DFT results

Compound, System, Functional, Remark, Result
an isolated pair of neutral Y and Pb atoms, "lowest electronic state found, head-on collision, by centre-of-mass energy", scalar-relativistic r2SCAN, not checked against measurements, distance of closest approach (at 300 eV) 0.990 Å; distance of closest approach (at 1000 eV) 0.737 Å; distance of closest approach (at 3000 eV) 0.535 Å
Si vacancy near the interface of nitrided SiO2 on 4H-SiC(11-20), "depth 2.2 Å in 4H-SiC, interface 1", TASK, one site in one model; shallow levels aren't counted; a nearby site is lower; a lower state of another sort isn't counted; the defect moves or rebonds away from this site; includes a wider rearrangement of the stack; a broken-symmetry spin state, stable charge with the Fermi level at the VBM of 4H-SiC 2 e; stable charge with the Fermi level at the CBM of 4H-SiC -3 e
transition state of the gas-phase silylation Pt(MeCp)(CH3)3 + Si2H6 → Pt(MeCp)(SiH3)(CH3)2 + SiH3CH3, singlet PES, ωB97X-D3(BJ), -, Si-C distance (forming bond) 2.40 Å; Si-C Mayer bond order (forming bond) 0.40
H-covered Si(001)-2×1 with unrebonded SB steps, "reaction Si3H8(g) + H* → SiH3* + Si2H6(g) (exchange with a surface group; the molecule's Si atom gives one of its own H atoms to the leaving group, and takes the surface's) at a surface Si atom at a step's edge, 4.73 nm² cell", ωB97M-V//r2SCAN+rVV10 with a CCSD(T) cluster correction, not checked against measurements, "adsorption energy before reaction (negative if bound) -0.49 eV; reaction energy (from the separated reactants to the separated products) -0.15 eV; reaction energy (from the separated reactants to the adsorbed products, before desorption) -0.50 eV; desorption energy of the gaseous product 0.35 eV"